First-principles data

* β-Ga2O3, Fe–Mg complex (Fe_Ga–Mg_Ga), charge +1, spin 3/2, on the Ga site with 6 O at a mean 2.00 Å and the Ga site with 6 O at a mean 2.00 Å, about C1 symmetry, nucleus: O with 1 Fe at 1.83 Å and 2 Ga at 1.91 to 2.05 Å, 1.83 Å from the atom with the most spin: HSE (remark: the ground state is unsure) ¹⁷O principal hyperfine coupling constant (smallest in magnitude) 6.68 MHz, ¹⁷O HFC principal value Aii (second largest in magnitude) -8.25 MHz, largest-magnitude principal value of the ¹⁷O hyperfine tensor -19.9 MHz, core-polarization contribution to the ¹⁷O isotropic hyperfine coupling constant 1.70 MHz
* fluorinated monoclinic HfO2(-111) surface (18.3 F/nm²), surface F atom (bonded to Hf, and to Mg of the adsorbate; 0.1 Å above the adsorbate-free surface's top heavy atom) beside intact adsorbed MgCp2, adsorbed at an areal density of 0.76/nm²: r²SCAN+rVV10 (remark: the surface is metastable, as it has a lower form; partly dissociated, with a bond stretched by over 18%; a bond of the surface opens) F-Hf bond distance 2.03 angstrom, r(F_surf–Mg_ads) 1.92 angstrom
* zinc-blende InP [F-43m, no. 216], Ga at the P position (Ga_P), charge 0, spin 1, about C3v symmetry, nucleus: In with 1 Ga at 2.54 Å and 3 P at 2.57 Å, 2.54 Å from the atom with the most spin: DD-PBE0 on HSE06 geometries (remark: the ground state is unsure; the isotropic part lacks core polarization) isotropic part of the ¹¹⁵In hyperfine interaction -109 MHz, ¹¹⁵In dipolar hyperfine coupling T (A∥ = A_iso + 2T) -1.21 MHz
* SiH2I on IrSi(011) (axes b < a < c), Si termination, precovered with 19.1 Ir per nm², 1.57 nm² of surface per periodic cell: rev-vdW-DF2 (remark: this method missed its lab check on clean surfaces; the surface itself rearranges; an adsorbed state may be short-lived) formation energy relative to SiH4(g), HI(g) and H2(g) -2.87 eV
* cubic Al [Fm-3m, no. 225], Al-site Ni impurity at the 60° dislocation (b = 1/2⟨110⟩), b = 1/2⟨110⟩, line direction ⟨110⟩, slip plane (111), defect spacing of 8.5 Å along the line: GGA-PBEsol dNN(Ni) in the bulk 2.75 angstrom, Löwdin charge of Ni in the bulk 0.62 e
* Re at the coincidence interface of Mo(110) with N-terminated wurtzite AlN(000-1), substituting on the most open Mo site, one solute atom per 0.84 nm², matched at 6:5 surface cells, rotated by 19.5°, AlN strained by 1.4% and -0.6%: r²SCAN (remark: not checked against measurements; an idealized interface, with no sites tried inside the AlN) segregation energy relative to a substitutional site in bulk Mo (negative = favorable segregation) -0.06 eV
* surface reaction CH3CH2CCHCCHCH_ads → CHCHCCHC_ads + C2H5_ads at the Co/Si-terminated (110) surface of CoSi2: optB88-vdW//rev-vdW-DF2 (remark: the same calculation in rev-vdW-DF2 missed its lab check) forward activation barrier from the adsorbed reactant 1.47 eV
* Si-O bond cleavage of cluster Si(CH2CH2CF3)(OH)2-OSiH3 (modelling a low-k film or a silane monolayer) by aqueous H3PO4, 3 additional explicit water molecules, 1 M etchant, associative mechanism: LC-ωPBE-D3(BJ)/SMD//B3LYP-D4 (remark: this method missed its lab check; in ωB97M-V/SMD it lies below a neighboring minimum, so is no barrier from that side) ΔG_TS2 relative to the free reactants (Si-O breaking, T = 25 °C) 67.8 kJ mol⁻¹